compound, case, theory, remark, "core-level F 1s binding energy (from the vacuum level of the adsorbate-free surface, calibrated to one measured line) [eV]"
bare m-HfO2(-111) surface, "F atom (bonded to Hf of the surface) of reacted CF2 (split into CF (on Hf and O) and F (on Hf)), coverage 0.76 per nm²", PBEsol ΔSCF on r²SCAN+rVV10 geometries, "its lab check passed, but had no case like this; other products may be lower", 688.99